Computed values

Formula, Space group, System, Functional, Unit-cell parameter a [Å], Lattice parameter b [Å], Unit cell dimension c [Å], Density [g/cm^3], Average nearest-neighbor distance ⟨dNN⟩ [Å], Minimum first-shell distance around Ho [Å]
orthorhombic HoSCl, Pmmn, uniaxial strain ε = +1.5% along [001], rev-vdW-DF2, 4.005, 5.324, 7.451, 4.859, 2.671, 2.654